Computed values

crystal, symmetry, system, method, remark, result
orthorhombic HfSnO4, Cmmm, -1.2% uniaxial strain parallel to [100], DFT-PBEsol, -, E_strain 2.080 meV/atom; longitudinal stress in uniaxial tension (+) or compression (−) -4.221 GPa
tetragonal BaCaZr2O6, P4/mmm, -, DFT (LDA), -, average nearest-neighbour interatomic distance 2.201 angstrom; a-axis lattice constant 4.095 angstrom; c-axis length 8.184 angstrom; average distance from the Zr site to its 6 nearest neighbors 2.047 angstrom
triclinic HFeSe2, P-1, -, DFT-r2SCAN, -, net magnetization 0.00 μ_B/atom
monoclinic Ni3Cu3Sn2, Pm, -, DFT-PBE, -, E_form -0.09 eV/atom
rhombohedral ScGaO3, R32, under an applied pressure of 4 GPa, GLLB-SC, doubtful, directional harmonic mean hole mass ⟨1/mh*⟩⁻¹ 1.983 m_e
IrNiGe2, Pmn21, -, DFT-PBE, -, a-axis lattice constant 3.629 angstrom; unit-cell parameter b 5.388 angstrom; c-axis length 6.146 angstrom; density 10.95 g cm⁻³; average nearest-neighbour interatomic distance 2.430 angstrom; minimum first-shell coordination distance d_min of Ir 2.431 angstrom
orthorhombic SrFePt, Imma, -, SevenNet-0 (machine-learned potential), -, E_form -0.22 eV/atom
orthorhombic Ni5Si3, Cmmm, -, DFT-PBEsol, -, E_form -0.57 eV/atom